Computed values

We ran r²SCAN+rVV10 on the band of the antisymmetric Si-Cl stretch of Cl bonded to Si (one mode per cell) at the reacting site after the step SiH2Cl2(g) → SiHCl2* + H* (at two bonded surface atoms (bare Si and bare Si)) on H/Si(110) (H-capped everywhere but the reacting site) (1.3 nm² supercell) (remark: the product may have lower forms) and found that its harmonic wavenumber is 554 cm-1 and its harmonic wavenumber with D in place of H is 541 cm-1.